Computed values

r²SCAN predicts that NbHfSb (space group Pnma) has a CIELAB lightness L* of 77, an a* (CIELAB colour) of 0.00, a CIELAB b* (+ yellow, − blue) of 4 and a chroma C* of 4.

r²SCAN gives Mg2TaNb3N6 (space group C2/m) a CIELAB lightness L* of 79, an a* (CIELAB colour) of -1, a CIELAB b* (+ yellow, − blue) of 3 and a chroma C* of 3.

r2SCAN+rVV10 predicts that Sr10As4O3 (space group I4/mmm) has a CIELAB lightness L* of 47, an a* (CIELAB colour) of -5, a CIELAB b* (+ yellow, − blue) of -18 and a chroma C* of 19.

r²SCAN gives Sn4Ga3In8 (space group P-4m2) a CIELAB lightness L* of 95, an a* (CIELAB colour) of 0.00, a CIELAB b* (+ yellow, − blue) of 0.00 and a chroma C* of 0.00.

r²SCAN predicts that Zr3MgO (space group Cmcm) has a CIELAB lightness L* of 79, an a* (CIELAB colour) of 0.00, a CIELAB b* (+ yellow, − blue) of 1 and a chroma C* of 1.

r²SCAN gives Ca3Ni2Ga4 (space group C2/m) a CIELAB lightness L* of 79, an a* (CIELAB colour) of -1, a CIELAB b* (+ yellow, − blue) of 5 and a chroma C* of 5.

r²SCAN gives La4RhIrAu2 (space group P2/m) a CIELAB lightness L* of 77, an a* (CIELAB colour) of 7, a CIELAB b* (+ yellow, − blue) of 10 and a chroma C* of 13.

r²SCAN predicts that Cu2Ni3Ti2 (space group C2/m) has a CIELAB lightness L* of 80, an a* (CIELAB colour) of -2, a CIELAB b* (+ yellow, − blue) of 1 and a chroma C* of 2.

r²SCAN gives SrPt2P2 (space group P4/nmm) a CIELAB lightness L* of 74, an a* (CIELAB colour) of 2, a CIELAB b* (+ yellow, − blue) of 12 and a chroma C* of 12.

r²SCAN gives GaRh4HfMg2 (space group P4/mmm) a CIELAB lightness L* of 77, an a* (CIELAB colour) of 1, a CIELAB b* (+ yellow, − blue) of 2 and a chroma C* of 2.

r²SCAN predicts that La4Rh3Cu (space group Pmm2) has a CIELAB lightness L* of 79, an a* (CIELAB colour) of 0.00, a CIELAB b* (+ yellow, − blue) of 2 and a chroma C* of 2.

r²SCAN predicts that ScTi2Pd9 (space group P4/mmm) has a CIELAB lightness L* of 83, an a* (CIELAB colour) of 4, a CIELAB b* (+ yellow, − blue) of 3 and a chroma C* of 5.